CsTaO3 in Pbcm, (110) surface by r2SCAN => surface energy 0.25 J/m2